DFT results

[rev-vdW-DF2] clean, 2×1-reconstructed (001) face of silicon, band of the Ge-H stretch of GeH3 bonded to Si (the higher in wavenumber of 2 such; one mode per cell) at the reacting site after the step GeH4(g) → GeH3* + H* (at the two atoms of one dimer (bare Si and bare Sn)), 2.4 nm² cell (remark: the product may have lower forms): d_avg of the bonds involved in the stretching mode = 1.541 Å
[r2SCAN on HSE06 geometries] monoclinic ZrO2 [P21/c], S on O's site, charge +1, spin 1/2, on the O site with 3 Zr at a mean 2.09 Å, about C1 symmetry, nucleus: O with 3 Zr at 2.08 to 2.16 Å, 2.6 Å from the atom with the most spin (remark: this charge is never the stable one; in a test radical the isotropic part was over 25% off the all-electron value): Fermi contact hyperfine coupling a_iso of ¹⁷O = -7.05 MHz, uniaxial hyperfine constant b of the oxygen-17 nucleus (A∥ = a + 2b) = -4.98 MHz